| formula | theory | acceptor ionisation energy [eV] |
|---|---|---|
| cubic GaN crystal with 10^16.7 magnesium atoms per cubic centimeter, grown at a temperature of 1050 °C and an anion share of 1 | VASP (PBEsol with hybrid band edges) | 0.127 |